Crystal; System; Functional; Remark; Binding energy of 2 H atoms relative to separate interstitials 4.7 Å into amorphous InGaZnO4 (positive if bound), Fermi level at the amorphous InGaZnO4 valence-band edge [eV]; Interstitial-H binding energy (positive if bound) relative to 2 separate H_i 4.7 Å into amorphous InGaZnO4, Fermi energy at the a-InGaZnO4 gap center [eV]; Binding energy, positive = bound, referenced to 2 separate H interstitial atoms 4.7 Å into the amorphous InGaZnO4, at EF = EC(a-InGaZnO4) [eV]
oxygen vacancy with 2 incorporated hydrogen atoms near the interface of amorphous Al2O3 on amorphous InGaZnO4; 0.7 Å from interface 2 on the amorphous InGaZnO4 side; DFT-r2SCAN; "one site in one model; a lower structure may be missing; the passivant doesn't stay bonded at the defect; an unsure charge correction; its depth differs with its charge; includes a wider rearrangement of the stack; not checked against measurements"; -0.30; -0.30; -0.30